CsGe2I6K (#160) / rSCAN (remark: doubtful: it includes the strain energy of another functional's geometry) / ΔH_mix relative to CsGeI3 (R3m) and KGeI3 (R3m) 1.238 meV/atom